Simulation summary

formula & symmetry & functional & result \\
\hline
C$_{3}$H$_{10}$CdCl$_{2}$O$_{2}$S & Pna2$_{1}$ & r2SCAN+rVV10 & second-order elastic constant C$_{44}$ 6.6 GPa; second-order elastic constant C$_{55}$ 6.7 GPa; second-order elastic constant C$_{66}$ 6.1 GPa \\
GaCr5S8 & Cm & r2SCAN & electron effective mass along b 1.3 m₀; effective mass of electrons at an angle of 6° to the crystallographic a axis 8.5 m₀; electron effective mass at 6° from c* 23 m₀ \\
Y$_{12}$Pd$_{6}$In & Im$\bar{3}$ & r2SCAN & R at λ = 450 nm 55 %; R at λ = 550 nm 54 %; R at λ = 633 nm 56 %; R at λ = 650 nm 56 % \\
Rb2Cu3ZnF12 & R-3m & r2SCAN & D(E$_{F}$) 0.24 per eV per atom \\
C$_{13}$H$_{15}$NO$_{3}$ & P$\bar{1}$ & r2SCAN+rVV10 & EFG V$_{zz}$ (N) -4.48 ×10²¹ V/m²; η of the EFG at N 0.59; magnitude of the N quadrupole coupling constant 2.22 MHz; highest-frequency N NQR line 1.99 MHz \\
Na$_{2}$SrOsCl$_{8}$ & P2/m & r2SCAN+rVV10 & magnitude of the Sr quadrupole coupling constant 68.7 MHz; highest-frequency Sr NQR line 10.5 MHz \\
FeRhIr & I4mm & r2SCAN & mean Fe Bader volume 9.8 Å3; mean Rh Bader volume 14.5 Å3; mean Ir Bader volume 15.9 Å3 \\
TiPd$_{4}$Au$_{3}$ & I4/mmm & r2SCAN & calculated bandgap energy 0.00 eV \\